First-principles data

Task: estimate the harmonic transition-state theory on RPBE//rev-vdW-DF2 result for the reaction Ti(CH3CH(CH2)CH3)(N(CH3)2)2Cl* + H* → Ti(N(CH3)2)2Cl* + CH3CH(CH3)CH3* on Al-terminated Al3Ti(110).
Answer: log10 of the forward rate constant in s⁻¹ (200 °C, per site at unit coverages) 11.5, log10 of the forward rate constant in s⁻¹ (300 °C, per site at unit coverages) 11.9, log10 of the forward rate constant in s⁻¹ (400 °C, per site at unit coverages) 12.1 and log10 of the backward rate constant in s⁻¹ (300 °C, per site at unit coverages) -6.1

Task: estimate the transition-state theory on optB88-vdW//r²SCAN+rVV10 result for MoO2Cl2 adsorbed on a full inhibitor layer of 1,2,4-triazole (bound by triazole → C2H3N3*; 2.6 per nm²) on clean (110) facet of Mo (1.54 nm² cell, gas at 10 Pa) (remark: not checked against measurements; with estimated vibrations).
Answer: log10 of the equilibrium fractional coverage by the intact molecule, ignoring reactions (400 °C) 0.0